Computed values

## Zr2BrCl3I4 (P1)
rev-vdW-DF2 results
ZrBr2I2–ZrCl2I2 mixing energy (C2/c endmembers as reference): 0.719 meV per atom
directionally averaged hole effective mass (harmonic mean): 0.666 m₀